Computed values

Crystal & Symmetry & Case & Functional & Result \\
\hline
chromium tetraboride & Immm & neutral V$_{Cr}$, at the Cr-rich extreme & DFT-r2SCAN & formation enthalpy 5.3 eV \\
ScNiSn(11-21) surface & P-62m & outermost layer 2 Ni, subsurface 2 Sc & DFT-r2SCAN & E$_{vac}$ − E$_{F}$ 3.8 eV \\